Calculated properties

compound, space group, system, measured, functional, result
ZrCd3, Pm-3m, -, -, DFT-r2SCAN, formation energy -0.14 eV per atom
O3-NaTiS2, R-3m, -, -, DFT-PBE, formation energy -1.37 eV per atom
ScRh3B2, C2/c, -, -, DFT-r2SCAN, magnetic moment 0.00 μB per atom
BiZr3F15, R3m, -, -, DFT-r2SCAN, volume 14.1 Å³ per atom
PbS, Cmcm, -, "PbS (Fm-3m): cohesive energy 574.2 kJ/mol, or 2.976 eV per atom (298.15 K, atomisation enthalpy at 298 K); PbS (cubic, Fm-3m): density 7.5 g/cm³", r2SCAN+rVV10, density 7.70 g/cm³; energy above competing phases 19 meV/atom; cohesive energy 3.74 eV/atom
Tm2Ir9B6, P6/mmm, -, -, DFT-r2SCAN, volume 13.7 Å³ per atom
L11 PtCu, R-3m, -, -, DFT-r2SCAN, product of λ and the phonons' mean square energy in r2SCAN 45 meV²; logarithmic mean energy of the phonons that couple in r2SCAN 15.1 meV
LuCuAl, P-62m, -, -, r2SCAN+rVV10, density 8.31 g/cm³; energy above competing phases -71 meV/atom; cohesive energy 4.65 eV/atom; states at Fermi level 0.54 per eV per atom
CsAgI2, Cmcm, -, -, r2SCAN+rVV10, magnetic moment 0.00 μB per atom
Li2Ca3C4, I4/mmm, -, -, DFT-r2SCAN, magnetic moment 0.00 μB per atom
rhombohedral LaWN3, -, -, -, DFT-r2SCAN, volume 13.0 Å³ per atom
CdSb2Br2, R-3m, -, -, r2SCAN with independent particles and rev-vdW-DF2's gap, electronic permittivity by independent particles 9.77; spread of the onset of absorption between polarisations 0.38 eV
TaC, P6_3/mmc, -, "TaC (Fm-3m): formation enthalpy -146.4 kJ/mol (single crystal, 298 K)", DFT-r2SCAN, formation energy -0.68 eV per atom
Na3PO4, Pmn2_1, -, -, DFT-HSE06, computed band gap 5.78 eV
TiSnO4, Cmm2, -, -, DFT-r2SCAN, energy above competing phases 24 meV/atom
YMg2 Laves phase, -, -, -, DFT-r2SCAN, share of sunlight that a flat surface absorbs 35 %; plasmonic quality −ε1/ε2 at 250 nm 0.55; reflectance at 250 nm 49 %; contrast of the reflectance between polarisations at 250 nm 6 points
BaPb2S3, I4/mmm, -, -, r2SCAN+rVV10, electron effective mass 0.28 electron masses
La2(CN2)NCl, Cmmm, -, -, DFT-r2SCAN, density 4.77 g/cm³; energy above competing phases -96 meV/atom; cohesive energy 6.05 eV/atom
Sb4O5, P3m1, -, -, DFT-HSE06, computed band gap 2.91 eV
Zr3Ti2NiSb3, P6_3/mcm, -, -, "a learned potential, quasi-harmonic to first order, on a structure that the potential relaxed and DFT didn't", thermal expansion along c at 300 K by a learned potential 12.4 10⁻⁶/K
Tl3MoH5TeO9, P1, -, -, r2SCAN+rVV10, "lowest optical vibration at Γ 34 cm⁻¹; highest vibration at Γ, with the longitudinal shift 3467 cm⁻¹"
Ca2CoSi2O7, P-42_1m, -, -, DFT-r2SCAN, density 3.34 g/cm³; energy above competing phases 38 meV/atom; cohesive energy 6.07 eV/atom
Ag3AuI4, Pm-3m, -, -, r2SCAN+rVV10, formation energy -0.14 eV per atom
Na2MgGeS4, I-42m, -, -, DFT-r2SCAN, volume 20.7 Å³ per atom
Sb4Br3, P-3, -, -, r2SCAN+D4, volume 36.3 Å³ per atom
FePS, P2_1/c, -, -, DFT-r2SCAN, electron effective mass 2.02 electron masses
HfTi2S6, C2/m, -, -, DFT-HSE06, computed band gap 1.07 eV
LaAcAl2O6, Fm-3m, "temperature: 300, grain: 20", -, DFT-r2SCAN, lattice thermal conductivity in its best direction at 300 K by the Boltzmann equation in r2SCAN 9.37 W/(m K); mean lattice thermal conductivity with one isotope of each element at 300 K by the Boltzmann equation in r2SCAN 9.42 W/(m K); share of the heat-carrying phonons' scattering that is by four-phonon collisions at 300 K by the Boltzmann equation in r2SCAN 16 %; free path beyond which half of the heat is carried at 300 K by the Boltzmann equation in r2SCAN 4.8 nm
Y2BeGe2, P4/mbm, -, -, PBEsol with the coupling to phonons, Sommerfeld coefficient γ 5.15 mJ/(mol K²)
Hf2ZrGeO8, I-42m, -, -, DFT-r2SCAN, bulk modulus 224 GPa
CaIrB, Cmce, -, -, DFT-PBE, density 7.40 g/cm³; energy above competing phases 31 meV/atom; cohesive energy 5.70 eV/atom; states at Fermi level 0.32 per eV per atom
KSnAs, P6_3mc, -, -, DD-RSH-CAM with spin-orbit coupling, computed excess of the least direct gap over the band gap by DD-RSH-CAM 0.03 eV